Simulation summary

NiNbO$_{4}$ (space group No. 12), (60-1) facet by r²SCAN => WF 7.05 eV